Formula; Space group; Theory; Direction-averaged hole mass [m0]
rhombohedral TlF3; R-3c; r2SCAN, averaged at 300 K, over all directions; 1.89
monoclinic Hg3Cd5As4Br4; P2/m; r2SCAN+rVV10, averaged at 300 K; 0.44